Calculated properties

r2SCAN+rVV10 gives ZrMnGe(100) surface in I4/mmm, tetragonal (11.3 Å thick layer) a density of states within about 0.2 eV of the Fermi level of 0.670 states/eV per atom, a spin polarisation near the Fermi level of -2.81 % and a largest spin moment on one atom of 4.279 μB.
r2SCAN+SOC gives IrIn(010) surface in C2/m, monoclinic (6.7 Å thick layer) a density of states within about 0.2 eV of the Fermi level of 0.722 states/eV per atom.
r2SCAN gives Y₂Sb(100) surface in I4/mmm, tetragonal (6.6 Å thick layer) a density of states within about 0.2 eV of the Fermi level of 1.150 states/eV per atom.
r2SCAN predicts that YNbN₂(010) surface in Pnma, orthorhombic (8.1 Å thick layer) has a density of states within about 0.2 eV of the Fermi level of 0.364 states/eV per atom.
PBEsol gives the (110) surface of MoPt3Cu2 in P4/mmm (11.7 Å film) a density of states within about 0.2 eV of the Fermi level of 0.801 states/eV per atom.
r2SCAN+SOC predicts that ordered Hf₁.₅Zr₀.₅CN(112̄0) surface in R3m, rhombohedral (4.8 Å thick layer) has a density of states within about 0.2 eV of the Fermi level of 0.315 states/eV per atom.
WC gives TiVZn₄(110) surface in P4/mmm, tetragonal (9.6 Å thick layer) (remark: doubtful) a density of states within about 0.2 eV of the Fermi level of 0.577 states/eV per atom, a spin polarisation near the Fermi level of -4.59 % and a largest spin moment on one atom of 1.753 μB.
r2SCAN predicts that MgIrZn(110) surface in I4mm, tetragonal (4.4 Å thick layer) has a density of states within about 0.2 eV of the Fermi level of 0.646 states/eV per atom.
r2SCAN gives ZrTa₅Mo₆(001) surface in Immm, orthorhombic (20.4 Å thick layer) a density of states within about 0.2 eV of the Fermi level of 0.854 states/eV per atom.
SCAN+rVV10 gives Ba₂MgAu(112̄0) surface in R3m, rhombohedral (9.5 Å thick layer) a density of states within about 0.2 eV of the Fermi level of 0.861 states/eV per atom.
PBEsol predicts that Nb₅W₄(100) surface in I4/mmm, tetragonal (9.7 Å thick layer) (remark: doubtful) has a density of states within about 0.2 eV of the Fermi level of 1.016 states/eV per atom.
mBEEF gives MgZrPtAg in F4̄3m, cubic a density of states within about 0.2 eV of the Fermi level of 0.628 states/eV per atom and a mean Fermi velocity of 4.672 10⁵ m/s.
r2SCAN gives Zr₅VRu₄(101) surface in P4/mmm, tetragonal (12.7 Å thick layer) a density of states within about 0.2 eV of the Fermi level of 0.428 states/eV per atom and a largest spin moment on one atom of 2.373 μB.
MVS predicts that the (100) surface of VSiSb in P4/nmm (7.0 Å film) has a density of states within about 0.2 eV of the Fermi level of 0.380 states/eV per atom, a spin polarisation near the Fermi level of -47.95 % and a largest spin moment on one atom of 1.670 μB.
r2SCAN+D3(BJ) gives CaY₂O₂ in I4/mmm, tetragonal a density of states within about 0.2 eV of the Fermi level of 0.525 states/eV per atom.
PBEsol predicts that Mn3Co2 in C2/m has a density of states within about 0.2 eV of the Fermi level of 1.454 states/eV per atom.
r2SCAN gives CaLaSe₂(001) surface in I4₁/amd, tetragonal (11.9 Å thick layer) (remark: doubtful: the k-mesh, or the interpolation on it, may be too coarse) a density of states within about 0.2 eV of the Fermi level of 0.353 states/eV per atom.
PBEsol gives the (10-10) surface of Sc2BiSe in R-3m (6.9 Å film) a density of states within about 0.2 eV of the Fermi level of 0.666 states/eV per atom.
HISS gives Y₅NiAu₄(110) surface in P4/mmm, tetragonal (9.9 Å thick layer) a density of states within about 0.2 eV of the Fermi level of 0.677 states/eV per atom.
rev-vdW-DF2 predicts that the (11-20) surface of BaMgZn2Ga2 in P-3m1 (6.6 Å film) has a density of states within about 0.2 eV of the Fermi level of 0.368 states/eV per atom.
r2SCAN+rVV10 gives the (001) surface of NiSb2 in Pa-3 (12.4 Å film) a density of states within about 0.2 eV of the Fermi level of 0.363 states/eV per atom.
HISS gives a (100) film of V5Mo2 (about 9 Å thick ({332} on the underlying cubic axes)) a density of states within about 0.2 eV of the Fermi level of 0.637 states/eV per atom.
r2SCAN gives Sc₃Ru₂Ni in P4/mmm, tetragonal (remark: doubtful) a density of states within about 0.2 eV of the Fermi level of 0.376 states/eV per atom.
r2SCAN gives Ti₅Ni₆Al(001) surface in Immm, orthorhombic (17.9 Å thick layer) a density of states within about 0.2 eV of the Fermi level of 1.056 states/eV per atom.